First-principles data

OH-terminated amorphous SiO₂ (4.1 OH nm⁻²), reaction O-H* + SiHCl3 → O-SiHCl2* + HCl, 1.45 nm² supercell, gas pressure 10 Pa / transition-state theory on HSE06-D3(BJ)//r2SCAN+rVV10 (remark: r2SCAN+rVV10 missed its lab check on sticking probabilities; one patch of a glass that a learned potential made; the adsorbed and transition states count from slightly different forms of the surface; the reference surface relaxed to a lower form; the slab has a lower form) / Arrhenius activation energy Ea with the adsorbed state as initial state, T = 250 °C: 0.86 eV / lg(k/s⁻¹) for the reaction starting from the adsorbed state, 250 °C: 2.0
amorphous Si3N4 with 4.3 NH2 and 4.3 NH per nm², reaction N-H* + HfCl4 → N-HfCl3* + HCl at a full inhibitor layer of benzoic acid (bound by PhCOOH + NH2* → C7H5O2* + NH3; 4.3 per nm²), less one molecule per cell,, 1.16 nm² cell, gas at 10 Pa / transition-state theory on HSE06-D3(BJ)//r2SCAN+rVV10 (remark: not checked against measurements; its edge-sharing tetrahedra may be unusually reactive; one patch of a glass that a learned potential made; the slab has a lower form; with estimated vibrations) / Arrhenius activation energy Ea with the adsorbed state as initial state, T = 250 °C: 1.58 eV / lg(k/s⁻¹) for the reaction starting from the adsorbed state, 250 °C: -4.4 / log10 of the backward rate constant (s⁻¹) at 250 °C: 11.0 / log10 of the reaction probability at 250 °C: -14.7